Ga<sub>8</sub>Al<sub>2</sub>As<sub>3</sub>PSb<sub>6</sub> (P1, No. 1) / PBE / ΔE<sub>mix</sub> vs. Cm Ga<sub>4</sub>AlAs<sub>2</sub>Sb<sub>3</sub> and Cm Ga<sub>4</sub>AlP<sub>2</sub>Sb<sub>3</sub>: -1.391 meV/atom